Calculated properties

PBEsol on r²SCAN+rVV10 geometries predicts that a free-standing (011) film of 8 cation layers cut from polar orthorhombic (Pca21) HfO2 (polar axis c, with 1 × (O replaced by N on the positive face and H⁺ added on the negative face) per 37 Å² cell) (remark: not checked against measurements; sensitive to the arrangement of H) has a ΔE_vac (P+ surface minus P− surface) of 0.27 eV.
HSE06 on r²SCAN+rVV10 geometries gives a free-standing (101) film of 8 cation layers cut from polar orthorhombic (Pca21) Hf0.5Zr0.5O2 (polar axis c, Hf and Zr in alternate planes, with 1 × (F⁻ added on the positive face and H⁺ added on the negative face) per 37 Å² cell) (remark: not checked against measurements; sensitive to the arrangement of H) a ΔE_vac (P+ surface minus P− surface) of 0.95 eV and a change in ionization potential relative to the bare film (from the bulk VBM, averaged over both surfaces) of -0.11 eV.
PBEsol on r²SCAN+rVV10 geometries gives a freestanding ZrO2 membrane with (111) faces and 8 cation layers, derived from the polar oIII polymorph (Pca2_1) (polar axis c, with 1 × (OH⁻ added on the positive face and H⁺ added on the negative face) per 46 Å² cell) (remark: not checked against measurements; sensitive to the arrangement of H) a ΔE_vac (P+ surface minus P− surface) of 0.49 eV.
LDA on r²SCAN+rVV10 geometries gives a wurtzite AlN (0001) slab model (space group P63mc, 6 cation layers, no substrate) (2×2 cell, with 3 × (Cl⁻ added on the positive face and H⁺ added on the negative face) per 33 Å² cell) (remark: not checked against measurements; sensitive to the arrangement of H) a ΔE_vac (P+ surface minus P− surface) of 4.28 eV.